Y₂Si (space group Cmcm, no. 63) was studied in HSE03+SOC, where its density of states within about 0.2 eV of the Fermi level equals 0.296 states/eV per atom.

Within DFT-HSE06, Al₃InAsBi₃ (space group Pmm2, no. 25) is found to have a formation energy of -0.13 eV/atom.

Within DFT-r2SCAN, TiMo₃ (space group Fm3̄m, no. 225) is found to have an electron-phonon coupling constant λ of 0.444 and an electrons' mean free path at 300 K of 8.433 nm.

SnPtS₂Te₂ (space group P3m1, no. 156) was studied in rVV10, where its volume equals 25.6 Å³/atom.

Within PET-OMAD-S (machine-learned potential), K4Li4Se3S (space group I4mm) is found to have a bulk modulus of 25 GPa.

Hf₂GeS₄Se₂ (space group Cm, no. 8) was studied in rVV10 (remark: without LO-TO splitting), where its highest zone-center phonon frequency equals 340 cm-1.

Co5Al4Ge (space group P4/mmm) was studied in DFT-r2SCAN, where its transverse speed of sound in a polycrystal equals 3.804 km/s and its elastic Debye temperature equals 559.2 K.

Within MS-B86bl, ZnAlAsS (space group R3m) (-2.4% biaxial strain in the (0001) plane) is found to have a theoretical band gap of 1.62 eV.

Within PBEsol+SOC, MgCoMn3O8 (space group P63mc) (remark: not the ground state) is found to have a net magnetic moment of 0.92 μB/atom.

BaGeTe2 (space group R-3m) was studied in DFT-PBEsol, where its elastic Debye temperature equals 205.9 K.

Within rVV10, CuSiSO2 (space group Pmc21) (at 4 GPa) (remark: doubtful: the k-mesh, or the interpolation on it, may be too coarse) is found to have a largest spin moment on one atom of 0.226 μB.

Ti2TaNbC4 (space group Pmmm) was studied in DFT-r2SCAN, where its volume equals 10.7 Å³/atom.